compound & space group & theory & result \\
\hline
Te2SeO7 & Pmn21 & r2SCAN+rVV10 & mean Bader basin volume (Te) 16.3 Å³; mean Bader basin volume (Se) 8.1 Å³; mean Bader basin volume (O) 15.4 Å³ \\
ruthenium aluminum silicide (Ru2AlSi) & P4/mmm & r²SCAN & states at the Fermi level per eV per atom of its element (Ru 4d) 0.67; states at the Fermi level per eV per atom of its element (Al 3p) 0.098; states at the Fermi level per eV per atom of its element (Si 3p) 0.098 \\
rubidium barium uranium sulfide (Rb2BaU2S7) & I4/mmm & r2SCAN+rVV10 & mean Bader charge (Rb) 0.84 e; mean Bader charge (Ba) 1.58 e; mean Bader charge (U) 2.15 e; mean Bader charge (S) -1.08 e \\
Bi2CoPd3O8 & P-1 & r2SCAN+U & nearest neighbours (Co–O) 1.89 Å; nearest neighbours (Pd–O) 1.97 Å; nearest neighbours (Bi–O) 2.26 Å \\
Zr4GeP2 & Cmcm & r²SCAN & mean interband ε2 from 800 to 2500 nm 40 \\
CsMo3I3Cl4 & P-31c & r2SCAN+U+rVV10 & shear modulus 5.9 GPa; Young's modulus 15.2 GPa; Poisson ratio 0.29; density 4.29 g/cm³; hydrostatic bulk modulus 12.2 GPa; universal anisotropy index 1.0 \\
Sc4AlC2Bi & P-6m2 & r²SCAN & width of hyperbolic range 0.28 eV; mean interband ε2 from 800 to 2500 nm 24 \\
PbSeBr6 & R-3 & r2SCAN shifted to the HSE06 gap+SOC & calculated onset above band gap 0.12 eV; onset of direct absorption at 10 per μm 2.18 eV; direct absorption at 589 nm 6.7 per μm; efficiency of an ideal solar cell 0.5 μm thick by direct absorption 26.6 % \\
scandium silicide (ScSi) & Cmcm & r²SCAN & states at the Fermi level per eV per atom of its element (Sc 3d) 0.72; states at the Fermi level per eV per atom of its element (Si 3p) 0.16 \\
La2RhPd2 & Amm2 & r²SCAN & states at the Fermi level per eV per atom of its element (La 5d) 0.57; states at the Fermi level per eV per atom of its element (La 4f) 0.055; states at the Fermi level per eV per atom of its element (Rh 4d) 0.37; states at the Fermi level per eV per atom of its element (Pd 4d) 0.16 \\
barium iron oxide (Ba2FeO4) & P21/c & r2SCAN+U & distance to the next valence band of its spin 0.00 eV \\
intermetallic CoRh5Ga6 & Immm & r²SCAN & log moment slope with log volume 2.08; hydrostatic bulk modulus 200 GPa \\